PbCd2S2Se (Cmc21)
functional: r2SCAN
calculated minimum direct energy gap: 2.455 eV

tetragonal BeMg₄S₅ (I4̄m2, No. 119)
functional: PBEsol
calculated minimum direct energy gap: 3.354 eV

HfSnGe2O8 (Pmmm)
functional: HSE06
calculated minimum direct energy gap: 3.207 eV

Ag2InGaSe2Te2 (C2), +3% biaxial strain in the (001) plane, other dimensions held
functional: DD-PBE0
calculated minimum direct energy gap: 0.748 eV

tetragonal HgSe₄SiTl₂ (I4̄2m, No. 121), external pressure of 0.5 GPa
functional: r2SCAN
calculated minimum direct energy gap: 1.189 eV

Ba2SrCaS4 (Cmmm)
functional: evGW0@r2SCAN
calculated minimum direct energy gap: 4.029 eV

SbF3 (Ama2), at 1 GPa
functional: HSE06+D3
calculated minimum direct energy gap: 6.118 eV

tetragonal O₅SW₂ (P4mm, No. 99), +1% equibiaxial strain in (110)
functional: PBE0
calculated minimum direct energy gap: 2.582 eV